DFT results

formula  space group  system  method  remark  defect formation energy [eV]
ZrNb2MoS8  P3m1  neutral Mo-on-Nb antisite (site 2 of 2), 36-atom cell, from the pure elements  r2SCAN+rVV10  doubtful  0.97
Al₂Mg₃Se₆  R3  neutral Al-on-Mg antisite, 33-atom supercell, elemental reference states  HSE06  doubtful: it includes the strain energy of another functional's geometry  2.48
Co₂LaSiP  I4mm  neutral O at an interstitial site, 25-atom supercell, elemental reference states  HSE06  doubtful: it includes the strain energy of another functional's geometry  -1.66
IrRuMnNb  F4̄3m  neutral Ir-on-Ru antisite, 32-atom supercell, elemental reference states  HSE06  doubtful: it includes the strain energy of another functional's geometry  0.04